crystal  case  theory  Au IAO atomic charge [e]  average net charge per SO4 ligand from IAO population analysis [e]  IAO charge per coordinated H2O (avg.) [e]  most positive IAO partial charge among the hydrogen atoms [e]
aqueous [Au(SO4)2(H2O)2]⁻  square planar, singlet, ligand bound by 2 sulfuryl O; ligand, in any protonation state: sulfate  ωB97M-V/SMD//B3LYP-D4 with no outer waters  1.50  -1.41  0.16  0.458